Calculated properties

- diffusion of the substitutional Ru–Al-vacancy pair along the Σ3 (112)[11̄0] STGB of CsCl-type RhAl: PBEsol (remark: not checked against measurements; the defect's lowest form includes an antisite, and might come apart; not relaxed in its magnetic state) energy change on moving the defect from bulk RhAl to the boundary (negative if energetically favourable) -1.06 eV